First-principles data

| Compound | Symmetry | System | Method | Remark | Result |
|---|---|---|---|---|---|
| TaMnTe2 | P21/c | sheet, 1 layer | HSE06+D3(BJ) | doubtful | work function 4.29 eV |
| Fe4PtNi3 | P4/mmm, no. 123 | point defect V(Ni)× (site 2 of 3), 32-atom supercell, elemental reference states | GGA-PBEsol | - | formation energy 1.96 eV |
| ordered In3Se3.75S0.25 | R3m, no. 160 | - | HSE06+D3(BJ) | - | density of states within about 0.4 eV of the Fermi level 0.149 states/eV per atom |
| Y5PtSe4(100) | I4/mmm, no. 139 | 6.0 Å thin film | HSE | - | calculated band gap 0.00 eV |
| stannite-type Cu2CdSnS4 | - | point defect Mn(Cu), sublattice concentration 1/8 | PET-OMat-S (machine-learned potential) | - | substitution energy -0.05 eV |
| RhPt5In2 | Pbam, no. 55 | point defect V(Pt)× (site 3 of 3), calculated in a cell of 32 atoms | GGA-PBEsol | - | density of states within about 0.4 eV of the Fermi level 0.787 states/eV per atom |
| Y3ZrIr8 | Cm, no. 8 | - | HSE12s | doubtful: the average over energy may be far from the value at the Fermi level itself, and can even change the other way | density of states within about 0.4 eV of the Fermi level 0.537 states/eV per atom |
| ordered LaSe0.5S0.5Te2 | - | point defect V(Se)× in a sheet, calculated in a cell of 32 atoms | r²SCAN | - | density of states within about 0.4 eV of the Fermi level 0.231 states/eV per atom |
| Mg25Sn2Te27 | Imm2, no. 44 | intermediate pair configuration | r²SCAN | - | interaction energy of the pair (negative for attraction) -0.062 eV |
| MoPt3 | I4/mmm | - | BLYP | - | density of states within about 0.2 eV of the Fermi level 0.781 states/eV per atom; mean Fermi velocity 4.332 10⁵ m/s |
| LaScSe2(11-20) | R-3m, no. 166 | 4.0 Å thin film | r²SCAN+D3(BJ)+SOC | doubtful: it includes the strain energy of another functional's geometry | surface energy 1.02 J/m2 |
| Pd2Se3 | Pbcn | (010) surface, 6.5 Å film | PET-OMAD-S (machine-learned potential) | - | surface energy 0.67 J/m2 |
| OsTlO3 | R-3, no. 148 | - | HSE | - | calculated widest gap near the Fermi level 0.274 eV |
| ordered GaP0.625As0.375 | P1, no. 1 | point defect Sb(As) (site 3 of 3), sublattice concentration 1/6 | LDA+SOC | - | calculated widest gap near the Fermi level 0.758 eV; calculated gap between filled and empty levels 0.758 eV |
| wurtzite-stannite Cu2ZnGeS4 | Pmn21 | Cl substituting for S (site 1 of 3), 1 in 16 | GGA-PBEsol | - | net spin moment of the cell 0.996 μB; largest spin moment on one atom 0.167 μB |
| Mo3Al2C(001) | P4_132, no. 213 | 3.4 Å thin film | r²SCAN+SOC | doubtful: it includes the strain energy of another functional's geometry | surface energy 2.59 J/m2 |